crystal & system & theory & remark & E$_{seg}$ relative to the middle of the film (negative means favorable) [eV per Mg] \\
\hline
unsupported 6-cation-layer (001) slab cleaved from ferroelectric o-HfO$_{2}$ (Pca21) & c as the polar axis, (1×2) cell, adsorbates: 2 OH⁻ (positive face) and 2 H⁺ (negative face), defects per 52 Å² cell: 1 Mg_Hf and 1 V_O, dopant site: outermost cation layer at the negative polar face & r2SCAN+rVV10 & this method missed its lab check; the doped film is only metastable with the dopants in the middle; includes a lasting rearrangement of the host with the dopants in the middle; includes a rearrangement of a face with the dopants in the middle & -0.737 \\